Computed values

Crystal; Theory; Remark; Result
MgBr2 on In2Se3-tet; r²SCAN+rVV10 with HSE06 band edges; -; electron barrier from the lower sheet into the upper 1.86 eV
interface between ScTa and a-HfO2; DFT-r2SCAN; "a learned potential made the glass; this method failed a lab check: effective work function on HfO₂"; effective work function 3.29 eV
Im-3m Nb(110) on P-3c1 Mg4Ta2O9(0001), fit 2; r²SCAN+rVV10; this method failed a lab check: work of separation; work of separation 0.873 J/m²
tetragonal SnO2(110) with a rock-salt LiI(100) overlayer, coincidence cell 2; r²SCAN+rVV10; -; "work of separation 0.765 J/m²; shortest distance across 1.84 Å; interface dipole -0.773 eV"
BiOI on SnS; r²SCAN+rVV10; -; "binding energy 14.1 meV/Å²; spacing 3.60 Å; interface dipole -0.0629 eV"
P63/mmc AlTi4N3(0001) on R-3 Te4O9(0001); r²SCAN+rVV10; -; interface dipole 0.0158 eV
fcc Cu(110)/rhombohedral KTbS2(10-14) Schottky contact, coincidence cell 2; r²SCAN+rVV10 with HSE06 band edges; "this method failed a lab check: a barrier's change between two metals on one substrate; 4f levels left out"; "electron barrier 0.721 eV; hole barrier 2.42 eV"
tetragonal ZrO2(100) with a monoclinic Ni3Sn4(001) overlayer; r²SCAN+rVV10; -; "shortest distance across 1.92 Å; interface dipole 1.21 eV"
ZrSi2 on InAs(110); r²SCAN with HSE06 band edges; "this method failed a lab check: a barrier's change between two contacts on one III–V crystal; this method failed a lab check: a barrier's change between two nitrides or other such compounds on Si or Ge"; "electron barrier -0.207 eV; hole barrier 0.456 eV"
cubic GeTe(111) with a trigonal La2O2Se(0001) overlayer; r²SCAN+rVV10; -; "work of separation 0.748 J/m²; shortest distance across 1.93 Å; interface dipole -1.69 eV"
bilayer with MoxW1−xTe2 (x = 0.75) on top of MoSe2; r²SCAN+rVV10; -; "binding energy 17.3 meV/Å²; spacing 3.70 Å; interface dipole -0.0726 eV"
cubic ZnSe(100) with a cubic CsPbCl3(100) overlayer, coincidence cell 2; r²SCAN+rVV10; -; "work of separation 0.604 J/m²; shortest distance across 2.42 Å; interface dipole -0.764 eV"
orthorhombic SnS(100) with a fcc Ag(110) overlayer; r²SCAN+rVV10; this method failed a lab check: work of separation; work of separation 0.892 J/m²
fcc Pd(111) with a fcc Pt(111) overlayer, coincidence cell 2; r²SCAN+rVV10; -; "work of separation 3.67 J/m²; shortest distance across 2.55 Å; contact potential 0.552 eV"
orthorhombic Ca2Si(001) with a tetragonal SrMoO4(112) overlayer; r²SCAN+rVV10; -; "work of separation 1.13 J/m²; shortest distance across 2.24 Å; interface dipole 0.565 eV"
LaSi2–InGaP2(001) interface; r²SCAN with HSE06 band edges; "this method failed a lab check: a barrier's change between two contacts on one III–V crystal; this method failed a lab check: a barrier's change between two nitrides or other such compounds on Si or Ge"; "electron barrier 0.763 eV; hole barrier 0.971 eV"